ScAlN2 (R-3m) was studied in WC, where its average volume per atom equals 9.8 A^3/atom.
Within PET-OMat-S (machine-learned potential), Zr2TiN3 (Immm) is found to have an average volume per atom of 11.4 A^3/atom.
Within PBE+D2, ordered GeS₀.₂₅Se₀.₅Te₀.₂₅ (Pm, #6) (under uniaxial strain of +3.6% in the [100] direction) is found to have a theoretical band-gap energy of 0.69 eV.
Within PBEsol, Ga₂Li₂Sr (I4/mmm, #139) is found to have a ΔEf of -0.30 eV atom⁻¹.